Calculated properties

According to LAK, Mo2GaC MAX phase (space group P63/mmc) (r2SCAN structure) has a ballistic conductance per area (across the (0001) plane) of 0.519 ×10¹⁵ S/m², a ballistic conductance per area (across the (10-10) plane) of 0.884 ×10¹⁵ S/m², a ballistic conductance per area (across the (11-20) plane) of 0.885 ×10¹⁵ S/m² and a ballistic conductance per area (across the (10-11) plane) of 0.875 ×10¹⁵ S/m².
According to r²SCAN+rVV10//rev-vdW-DF2, CH₂NH₂* → CHNH₂* + H* on C49 TiSi₂(021) (Si-terminated, a < c < b setting) (remark: the same calculation in rev-vdW-DF2 missed its lab check) has an activation barrier from the adsorbed reactant of 1.46 eV.